Q: What does DFT (r2SCAN) give for a near-interface Ga dangling bond (three N neighbours) with an extra F, Si3N4 on polar-face Al0.25Ga0.75N (site in Al0.25Ga0.75N, distance to interface 1 = 0.6 Å, Al0.25Ga0.75N(0001) metal face next to Si3N4) (remark: one site in one model; the site was built around H, so may be tight; a lower structure may be missing; the passivant also bonds to other atoms; not checked against measurements)?
A: The energy gained by moving F from an interstitial site 6.0 Å into Al0.25Ga0.75N to the bound site, E_F at the gap centre of Al0.25Ga0.75N is 4.03 eV.